Computed values

| Formula | Space group | System | Theory | Calculated band gap [eV] | experiment |
|---|---|---|---|---|---|
| B1 AlN | - | - | HSE06 | 5.82 | AlN (hexagonal): band gap = 6.2 eV (300 K, direct) |
| AlSb | I-4m2 | - | PBEsol | 0.00 | AlSb (sphalerite, F-43m): band gap = 1.6 eV (298 K) |
| calcite-type GaBO3 | R-3c | +2.4% biaxial (0001) strain at constant perpendicular cell length | LDA | 3.43 | - |
| InGaAl2O6 | R3 | - | revTPSS | 3.25 | - |
| Ni3Cu3Ge2 | R3m | at 3 GPa | r2SCAN | 0.00 | - |
| Ga2Al2SbPAs2 | Aem2 | (010) biaxial strain, ε = -3% | LDA | 0.30 | - |
| Y2CdS4 thiospinel | - | (001) biaxial strain, ε = +1% | r2SCAN | 1.56 | - |
| Zr3TiO6Se2 | Pm | at 12 GPa | HSE06 | 1.94 | - |